With r2SCAN, we obtain for an In atom (bonded to 5 O and 1 H; to 5 O without the defect; 1.86 Å from the defect) at interstitial H (charge -1; as H on metal; nearest metals Zn at 1.8 Å, In at 1.9 Å, Zn at 2.5 Å, In at 3.4 Å and Zn at 3.5 Å) in amorphous InGaZnO4 quenched at 3 K/ps (remark: such values missed their lab check, which had only other elements; a learned potential made the glass; usually not the lowest form at this charge; includes a lasting rearrangement of the glass; the sign means little, as η is near 1) a nuclear quadrupole interaction constant C_Q(¹¹⁵In) of -139 MHz and a ηQ of 0.90.